Q: What does DFT (r2SCAN) give for interstitial vanadium diffusion in diamond (C) (path: the lowest for long-range travel, charge +1) (remark: this method missed its lab check)?
A: The migration barrier at a hydrostatic volumetric strain of -1.5% is 3.081 eV, the migration barrier at a hydrostatic volumetric strain of +1.5% is 3.027 eV, the diffusion barrier with -2% equibiaxial strain applied in the (001) plane (most favourable orientation) is 2.982 eV, the diffusion barrier with +2% equibiaxial strain applied in the (001) plane (most favourable orientation) is 2.853 eV, the diffusion barrier for the most favourable orientation under uniaxial [110] loading, strain -1% is 3.151 eV and the diffusion barrier for the most favourable orientation under uniaxial [110] loading, strain +1% is 3.092 eV.

Task: estimate the DFT (r2SCAN) result for Ca migration by the interstitial mechanism in Cu2O in Pn-3m (path: the lowest for long-range travel, charge +2) (remark: a rival form or path lies close; not checked against measurements).
Answer: migration barrier at a hydrostatic volumetric strain of -1.5% 0.126 eV, diffusion barrier with -2% equibiaxial strain applied in the (001) plane (most favourable orientation) 0.087 eV and diffusion barrier for the most favourable orientation under uniaxial [110] loading, strain -1% 0.237 eV

Q: What does DFT (r2SCAN) give for Au_{i} migration in rutile GeO2 in No. 136 (path: the lowest for long-range travel along one line, charge +1) (remark: not checked against measurements)?
A: The migration barrier at a hydrostatic volumetric strain of -1.5% is 0.268 eV, the migration barrier at a hydrostatic volumetric strain of +1.5% is 0.361 eV, the migration energy at -2% biaxial strain in the (001) plane is 0.242 eV, the migration energy at +2% biaxial strain in the (001) plane is 0.124 eV, the diffusion barrier for the most favourable orientation under uniaxial [100] loading, strain -1% is 0.370 eV and the diffusion barrier for the most favourable orientation under uniaxial [100] loading, strain +1% is 0.367 eV.